r²SCAN on r²SCAN+rVV10 geometries predicts that a Cl atom (in Cl4Mo; bonded to Mo) of reacted MoCl5 (split into Cl4Mo (on Ir and O) and Cl (on Ir)) on p(2×2)-O/Ir(111) (0.25 ML, fcc hollow) (areal coverage of 0.98 per square nanometer) (remark: other products may be lower) has a Bader charge of Cl (ground state) of -0.46 e, a Bader charge of Cl (with the core hole, counting its charge) of 0.05 e and an adsorbate's gain of Bader electrons with the core hole (which overstates the charge transfer) of 0.89. r²SCAN on r²SCAN+rVV10 geometries gives a Cl atom (in C3H9ClSbSiTe; bonded to Sb) of the adsorbed product of the step O-SbCl2* + Te(SiMe3)2 → O-SbCl(Te(SiMe3))* + SiMe3Cl (earlier: SbCl3 binds at O-H and loses Cl as HCl) on α-cristobalite SiO2(101) surface with 4.9 single silanol groups per nm² (areal coverage of 0.61 per square nanometer) (remark: the product may have lower forms; less sure, as electrons probably drifted into a level that the hole pulls down) a Bader charge of Cl (with the core hole, counting its charge) of 0.07 e and an adsorbate's gain of Bader electrons with the core hole (which overstates the charge transfer) of 0.14. r²SCAN on r²SCAN+rVV10 geometries gives a Cl atom (bonded to Zr, and to Al of the surface; one of 2 alike) of intact adsorbed ZrCl4 on (0001) surface of AlN with three fluorine atoms for every four outermost aluminum atoms (areal coverage of 1.00 per square nanometer) (remark: the slab has an unscreened polarization field; a bond of the surface opens) a Bader charge of Cl (ground state) of -0.70 e, a Bader charge of Cl (with the core hole, counting its charge) of 0.02 e and an adsorbate's gain of Bader electrons with the core hole (which overstates the charge transfer) of 0.15. r²SCAN on r²SCAN+rVV10 geometries gives a Cl atom (bonded to 3 Ru of the surface; one of 2 alike) of reacted SiMeCl3 (split into CH3ClSi (on O and Ru) and 2 × Cl (on Ru)) on Ru(0001)-(2×2) with 0.25 ML of O in hcp sites (areal coverage of 0.99 per square nanometer) (remark: other products may be lower) a Bader charge of Cl (ground state) of -0.43 e, a Bader charge of Cl (with the core hole, counting its charge) of -0.01 e and an adsorbate's gain of Bader electrons with the core hole (which overstates the charge transfer) of 0.63. r²SCAN on r²SCAN+rVV10 geometries gives a Cl atom (in CH3AlClO3; bonded to Al; accepting 2 H bonds from O) of the adsorbed product of the step O-AlMeCl* + O3 → O-AlCl(CH2-OOOH)* (earlier: AlMe2Cl monomer binds at O-H and loses Me as CH4) on hydroxyl-terminated α-Al2O3(0001) at a bridging OH coverage of 15.3 nm⁻² (areal coverage of 0.73 per square nanometer) (remark: the product may have lower forms) a Bader charge of Cl (ground state) of -0.81 e, a Bader charge of Cl (with the core hole, counting its charge) of -0.01 e and an adsorbate's gain of Bader electrons with the core hole (which overstates the charge transfer) of 0.14. r²SCAN on r²SCAN+rVV10 geometries predicts that a Cl atom (in Cl3Zr; bonded to Zr, and to Ga of the surface; one of 2 alike) of reacted ZrCl4 (split into Cl3Zr (on Ga and O) and Cl (on Ga)) on pristine β-Ga2O3(010) (areal coverage of 0.73 per square nanometer) (remark: the surface is metastable, as it has a lower form; other products may be lower) has a Bader charge of Cl (ground state) of -0.61 e, a Bader charge of Cl (with the core hole, counting its charge) of 0.06 e and an adsorbate's gain of Bader electrons with the core hole (which overstates the charge transfer) of 0.29.